First-principles data

* corundum (Al2O3), defect pair of gallium substituting for aluminum and silicon substituting for aluminum (Ga_{Al}–Si_{Al}), defect charge 0, electron spin 1/2, point symmetry ~C3: DD-PBE0 on HSE06 geometries (remark: this charge is never the stable one) net unpaired spin on all aluminum atoms combined 0.02 electrons, net unpaired spin on all gallium atoms combined 0.45 electrons, net unpaired spin on all oxygen atoms combined 0.53 electrons, net unpaired spin on all silicon atoms combined 0.00 electrons